DFT results

formula; space group; theory; result
trigonal Ti30N31; P3m1; r²SCAN; "weighted surface energy of the Wulff shape 0.45 J/m^2; relative area of the most exposed facet family in the Wulff construction 88 %; flatness of the minimum-surface-energy crystal shape 13.70; elongation of the equilibrium crystal shape 1; sphericity of the Wulff shape 0.37"
RbNa2Th6Mg8P8N6H; I4/mmm; r²SCAN; "weighted surface energy of the Wulff shape 0.47 J/m^2; relative area of the most exposed facet family in the Wulff construction 71 %; flatness of the minimum-surface-energy crystal shape 5.12; elongation of the equilibrium crystal shape 1; sphericity of the Wulff shape 0.60; nanoparticle formation energy (size 5 nm) -1.155 eV atom⁻¹"
orthorhombic ThCo3; Cmcm; r²SCAN; "weighted surface energy of the Wulff shape 1.69 J/m^2; relative area of the most exposed facet family in the Wulff construction 38 %; flatness of the minimum-surface-energy crystal shape 1.04; elongation of the equilibrium crystal shape 1.04; sphericity of the Wulff shape 0.95; nanoparticle formation energy (size 5 nm) 0.175 eV atom⁻¹"
MoB6O12; R-3; r²SCAN; "weighted surface energy of the Wulff shape 0.55 J/m^2; relative area of the most exposed facet family in the Wulff construction 56 %; flatness of the minimum-surface-energy crystal shape 1; elongation of the equilibrium crystal shape 1.01; sphericity of the Wulff shape 0.90; nanoparticle formation energy (size 5 nm) -2.324 eV atom⁻¹"
orthorhombic SrNbO3; Cmcm; r²SCAN; "weighted surface energy of the Wulff shape 1.03 J/m^2; relative area of the most exposed facet family in the Wulff construction 34 %; flatness of the minimum-surface-energy crystal shape 1.33; elongation of the equilibrium crystal shape 1.15; sphericity of the Wulff shape 0.88; nanoparticle formation energy (size 5 nm) -2.929 eV atom⁻¹"
LiMgScTe3; P-31m; r2SCAN+rVV10; "weighted surface energy of the Wulff shape 0.56 J/m^2; relative area of the most exposed facet family in the Wulff construction 33 %; flatness of the minimum-surface-energy crystal shape 1.09; elongation of the equilibrium crystal shape 1; sphericity of the Wulff shape 0.93; nanoparticle formation energy (size 5 nm) -1.135 eV atom⁻¹"
tetragonal CaCo2Si2; I4/mmm; r²SCAN; "weighted surface energy of the Wulff shape 1.71 J/m^2; relative area of the most exposed facet family in the Wulff construction 42 %; flatness of the minimum-surface-energy crystal shape 1.41; elongation of the equilibrium crystal shape 1; sphericity of the Wulff shape 0.93; nanoparticle formation energy (size 5 nm) -0.344 eV atom⁻¹"
monoclinic Th2SnO5; P21/m; r²SCAN; "weighted surface energy of the Wulff shape 0.55 J/m^2; relative area of the most exposed facet family in the Wulff construction 55 %; flatness of the minimum-surface-energy crystal shape 2.24; elongation of the equilibrium crystal shape 1.1; sphericity of the Wulff shape 0.76; nanoparticle formation energy (size 5 nm) -3.369 eV atom⁻¹"
orthorhombic Ni4GeO6; Pmma; r2SCAN+U; "weighted surface energy of the Wulff shape 0.76 J/m^2; relative area of the most exposed facet family in the Wulff construction 62 %; flatness of the minimum-surface-energy crystal shape 3.28; elongation of the equilibrium crystal shape 1.03; sphericity of the Wulff shape 0.69; nanoparticle formation energy (size 5 nm) -1.329 eV atom⁻¹"
tetragonal CdIn2GeP4; I-42m; r2SCAN+rVV10; "weighted surface energy of the Wulff shape 0.88 J/m^2; relative area of the most exposed facet family in the Wulff construction 45 %; flatness of the minimum-surface-energy crystal shape 1; elongation of the equilibrium crystal shape 1; sphericity of the Wulff shape 0.95; nanoparticle formation energy (size 5 nm) -0.081 eV atom⁻¹"
monoclinic FeSbO3; P21/c; r2SCAN+U; "weighted surface energy of the Wulff shape 0.42 J/m^2; relative area of the most exposed facet family in the Wulff construction 60 %; flatness of the minimum-surface-energy crystal shape 1; elongation of the equilibrium crystal shape 1.74; sphericity of the Wulff shape 0.86; nanoparticle formation energy (size 5 nm) -1.477 eV atom⁻¹"
InW2N3; P-6m2; r2SCAN+rVV10; "weighted surface energy of the Wulff shape 1.71 J/m^2; relative area of the most exposed facet family in the Wulff construction 46 %; flatness of the minimum-surface-energy crystal shape 2.36; elongation of the equilibrium crystal shape 1; sphericity of the Wulff shape 0.83; nanoparticle formation energy (size 5 nm) -0.334 eV atom⁻¹"
orthorhombic KLa2Ti6Bi10; Fmmm; r2SCAN+rVV10; "weighted surface energy of the Wulff shape 0.49 J/m^2; relative area of the most exposed facet family in the Wulff construction 60 %; flatness of the minimum-surface-energy crystal shape 3.22; elongation of the equilibrium crystal shape 1.03; sphericity of the Wulff shape 0.74; nanoparticle formation energy (size 5 nm) -0.397 eV atom⁻¹"
tetragonal BaCo2Si2; I4/mmm; r²SCAN; "weighted surface energy of the Wulff shape 1.28 J/m^2; relative area of the most exposed facet family in the Wulff construction 32 %; flatness of the minimum-surface-energy crystal shape 1.54; elongation of the equilibrium crystal shape 1; sphericity of the Wulff shape 0.93; nanoparticle formation energy (size 5 nm) -0.216 eV atom⁻¹"
monoclinic CsK6Lu7Hf5O24; C2/m; r²SCAN; "weighted surface energy of the Wulff shape 0.35 J/m^2; relative area of the most exposed facet family in the Wulff construction 72 %; flatness of the minimum-surface-energy crystal shape 4.98; elongation of the equilibrium crystal shape 1.18; sphericity of the Wulff shape 0.57; nanoparticle formation energy (size 5 nm) -3.174 eV atom⁻¹"
orthorhombic Zr8Ga3Ge11BiTe; Amm2; r²SCAN; "weighted surface energy of the Wulff shape 0.57 J/m^2; relative area of the most exposed facet family in the Wulff construction 70 %; flatness of the minimum-surface-energy crystal shape 4.44; elongation of the equilibrium crystal shape 1.24; sphericity of the Wulff shape 0.62; nanoparticle formation energy (size 5 nm) -0.501 eV atom⁻¹"